{"formula": "AlN", "sg": "P63mc", "case": "ordered alloy with Sc on 1 of 4 Al sites, wurtzite structure, neutral Al3ScN4 cell of symmetry P3m1, Sc fills whole (0001) planes", "xc": "r2SCAN meta-GGA", "remark": "a metastable form, as the cell has a lower one with no load; good to about 1 Å³", "volume change per Sc atom (from the pure host) [Å³]": 7.6}